Computed values

Crystal & Symmetry & measured & Method & Remark & Formation energy [eV/atom] \\
\hline
rock-salt yttrium monosulphide & Fm$\bar{3}$m & - & r2SCAN+rVV10 & doubtful: it includes the strain energy of another functional's geometry & -2.4 \\
palladium dibromide (PdBr$_{2}$) & R$\bar{3}$m & PdBr2 (P21/c): formation enthalpy = -104.6 kJ/mol (single crystal, 298 K) & MACE-MPA-0 (machine-learned potential) & doubtful: it includes the strain energy of another functional's geometry & -0.4 \\
Cd4TeSe3 & P-43m & - & PBE & - & -0.6 \\
KLuF4 & R-3m & - & revPBE & doubtful: it includes the strain energy of another functional's geometry & -3.6 \\
ordered Ge$_{0.5}$Si$_{0.5}$O$_{2}$ & C222$_{1}$ & - & TPSS & doubtful: it includes the strain energy of another functional's geometry & -2.3 \\
Au2PbPSb & Amm2 & - & r2SCAN & doubtful: it includes the strain energy of another functional's geometry & 0.0 \\
ZrSnS$_{4}$ & C2/m & - & LAK & doubtful: it includes the strain energy of another functional's geometry & -1.1 \\
TiVO$_{4}$ & P2$_{1}$ & - & r2SCAN+rVV10 & doubtful: it includes the strain energy of another functional's geometry & -3.0 \\
TaTiSi$_{2}$ & Cmmm & - & PBE & - & -0.4 \\
CoWMo$_{2}$Si$_{8}$ & Immm & - & PBEsol & - & -0.4 \\
rock-salt InN & Fm-3m & InN (P63mc): formation enthalpy = -4.8 kcal/mol, or -0.104 eV/atom (298 K) & PBE & doubtful: it includes the strain energy of another functional's geometry & 0.3 \\
V$_{3}$RuCo$_{2}$Si$_{3}$ & Imm2 & - & MACE-MPA-0 (machine-learned potential) & - & -0.2 \\
α-quartz GeO2 & P3221 & formation enthalpy = -551 kJ/mol (hexagonal, 298 K) & rSCAN & doubtful: it includes the strain energy of another functional's geometry & -1.8 \\
HfTa$_{3}$Se$_{5}$O$_{3}$ & Pmm2 & - & LDA & doubtful: it includes the strain energy of another functional's geometry & -1.6 \\
NbMoTaVS$_{8}$ & Pmmm & - & SevenNet-l3i5 (machine-learned potential) & - & -0.7 \\
NbWCSi & Pmm2 & - & PBE & doubtful: it includes the strain energy of another functional's geometry & -0.1 \\